Simulation summary

calcite-type SrCO3 (R-3c, no. 167), ε_[1-100] = +1.5%, uniaxial
functional: r2SCAN meta-GGA
average transverse strain: -0.657 %

2H-SnS2 (P-3m1, no. 164), ε_[1-100] = -0.5%, uniaxial
functional: PBE+D3(BJ)
average transverse strain: 0.151 %

Ba2SrTi3O9 (P-3m1), -1% uniaxial strain along [11-20]
functional: DFT (PBE)
average transverse strain: 0.232 %

WVS3Se (P3m1, no. 156), ε_[11-20] = +2%, uniaxial
functional: PBE+D3(BJ)
average transverse strain: -0.378 %

LaCrO3 (R-3c), +1.5% uniaxial strain along [0001]
functional: DFT (PBEsol)
average transverse strain: -0.433 %

CdZnHg2Te4 (P-42m, no. 111), ε_[001] = +3%, uniaxial
functional: DFT (PBEsol)
average transverse strain: -1.208 %

Li2Zn2AlSb (R3m, no. 160), ε_[0001] = +1%, uniaxial
functional: DFT-LDA
average transverse strain: -0.249 %

HfZrO4 (P-4m2), +2% uniaxial strain along [110]
functional: DFT (PBEsol)
average transverse strain: -0.367 %

hexagonal ZnS, ε_[0001] = +1.5%, uniaxial
functional: DFT (PBEsol)
average transverse strain: -0.363 %

AuSbS2 (P4mm), +1.2% uniaxial strain along [110]
functional: PBE+D3(BJ)
average transverse strain: -0.404 %

Au4InBi (R3, no. 146), ε_[0001] = -1.5%, uniaxial
functional: DFT (PBEsol)
average transverse strain: 0.689 %

Sc2InGaO6 (R3, no. 146), ε_[1-100] = -1.5%, uniaxial
functional: r2SCAN meta-GGA
average transverse strain: 0.522 %

CdZnSSe (P3m1, no. 156), ε_[0001] = +1.2%, uniaxial
functional: DFT (PBEsol)
average transverse strain: -0.378 %

ZrWMo4N6 (P3m1, no. 156), ε_[1-100] = -3%, uniaxial
functional: r2SCAN meta-GGA
average transverse strain: 0.749 %

ordered Si0.5Ge0.25Sn0.25 (R3m, no. 160), ε_[11-20] = -1%, uniaxial
functional: DFT (PBE)
average transverse strain: 0.221 %

VWCN (R3m, no. 160), ε_[0001] = -2%, uniaxial
functional: r2SCAN meta-GGA
average transverse strain: 0.498 %

Zr3Si3N8 (R-3m, no. 166), ε_[11-20] = +1%, uniaxial
functional: DFT (PBEsol)
average transverse strain: -0.340 %

ordered Na0.8Li0.2Br (I4/mmm, no. 139), ε_[001] = +1%, uniaxial
functional: DFT (PBE)
average transverse strain: -0.218 %

ordered Cd0.8Hg0.2S (P3m1, no. 156), ε_[0001] = -1.6%, uniaxial
functional: DFT (PBEsol)
average transverse strain: 0.533 %

SnPbSeTe (R3m, no. 160), ε_[0001] = -2.4%, uniaxial
functional: rev-vdW-DF2
average transverse strain: 0.839 %

GeSb2SeTe3 (R3m), -2.25% uniaxial strain along [11-20]
functional: rev-vdW-DF2
average transverse strain: 0.752 %

Ta5Ge3 (I4/mcm), +1% uniaxial strain along [110]
functional: DFT (PBE)
average transverse strain: -0.279 %

InGa7Se7S (P3m1, no. 156), ε_[11-20] = +1%, uniaxial
functional: PBE+D3(BJ)
average transverse strain: -0.232 %

δ′-NbN, ε_[1-100] = +0.8%, uniaxial
functional: r2SCAN meta-GGA
average transverse strain: -0.278 %

Ni6GaSi (P4/mmm), +1% uniaxial strain along [110]
functional: DFT-LDA
average transverse strain: -0.313 %

RuCuAl4 (I422, no. 97), ε_[110] = -0.5%, uniaxial
functional: DFT (PBE)
average transverse strain: 0.151 %

Cu2SeTe (P-6m2), +1.6% uniaxial strain along [0001]
functional: DFT (PBEsol)
average transverse strain: -0.584 %

SnSi2Ge3 (P3m1, no. 156), ε_[0001] = +1%, uniaxial
functional: DFT-LDA
average transverse strain: -0.176 %

Hf2TaS5Se (P3m1, no. 156), ε_[1-100] = +2%, uniaxial
functional: PBE+D3(BJ)
average transverse strain: -0.342 %

ordered MoS0.5Se1.5 (P3m1, no. 156), ε_[0001] = +3.6%, uniaxial
functional: PBE+D3(BJ)
average transverse strain: -0.141 %

W3MoSe7Te (P3m1, no. 156), ε_[1-100] = +1%, uniaxial
functional: rev-vdW-DF2
average transverse strain: -0.211 %

Cu2Sc2S3Se (C2, no. 5), ε_[100] = -3%, uniaxial
functional: DFT (PBEsol)
remark: doubtful
average transverse strain: 1.401 %